Simulation summary

Task: estimate the HSE06 result for Ce4O4S3 in Pbam.
Answer: magnitude of the largest Ce magnetic moment within atomic spheres 0.93 μ_B

Q: What does r²SCAN shifted to the HSE06 gap give for Tl₄UO₅ (thallium uranium oxide) in I4/m, no. 87?
A: The computed absorption onset relative to the band gap is 0.46 eV, the energy at which direct absorption first reaches 10 per micrometre is 3.83 eV, the optical absorption coefficient for vertical transitions at a wavelength of 589 nm is 0.00 per μm and the maximum theoretical PV efficiency for a 0.5-micrometer-thick absorber (direct absorption only) is 4.1 %.

Q: What does r2SCAN give for Ba₄AmO₅ (barium americium oxide) in I4, no. 79?
A: The oxygen 2p occupation number per atom is 5.2 and the occupied O 2p band center relative to the Fermi level is -3.86 eV.

Task: estimate the r2SCAN result for intermetallic Sr₂Pd₆GaSn in C2/m, no. 12.
Answer: reflectivity (450 nm) 57 %, reflectivity (550 nm) 52 %, reflectivity (633 nm) 49 % and reflectivity (650 nm) 49 %